Simulation summary

[r²SCAN] titanium disilicide [Cmcm], isolated 4.28 nm thick (010) slab, 31 atomic layers, both faces Si-terminated and cut 1.99 Å above the next Ti layer, 300 K, current along [100], by projection on atomic spheres: share of the ballistic conductance carried by surface states (over 75% of their weight within 5 Å of the surface) = 28 %
[r²SCAN] PtAl [P2₁3], isolated 3.1 nm thick (110) slab, 54 atomic layers, both faces Al-terminated and cut 0.65 Å above the next Al/Pt layer, 300 K, current along [001], by projection on atomic spheres: share of the ballistic conductance carried by surface states (over 75% of their weight within 5 Å of the surface) = 11 %